Compound  System  Functional  Remark  Result
amorphous InGaZnO4  In atom (bonded to 5 O; 3.53 Å from the defect) at interstitial H (charge +1; as a hydroxyl; nearest metals Zn at 2.2 Å, Zn at 2.4 Å, In at 2.5 Å, Ga at 2.7 Å and Ga at 2.8 Å)  DFT-r2SCAN  such values missed their lab check, which had only other elements; a learned potential made the glass  ¹¹⁵In NMR quadrupolar coupling parameter C_Q -269 MHz; EFG tensor asymmetry 0.70
amorphous oxide of In and Zn in the atomic ratio 5:1  In atom (bonded to 5 O at 2.07 to 2.30 Å), quenched structure 2, no defects  LAK on r2SCAN geometries  such values missed their lab check, which had only other elements; a learned potential made the glass  ¹¹⁵In NMR quadrupolar coupling parameter C_Q -216 MHz